Computed values

Task: estimate the derived from a calculation of effective masses (r2SCAN on HSE06+D3's structure, without spin-orbit coupling) result for In3AsSe3 (R3m, no. 160).
Answer: r2SCAN mean in-plane electron effective mass me* 0.10 mₑ

Q: What does r2SCAN give for PbSnI4 (P2/m, no. 10)?
A: The r2SCAN mean in-plane electron effective mass me* is 0.27 mₑ.

Task: estimate the derived from a calculation of effective masses (r2SCAN on HSE06+D3's structure, without spin-orbit coupling) result for GaTeCl (P3m1, no. 156).
Answer: r2SCAN mean in-plane electron effective mass me* 0.30 mₑ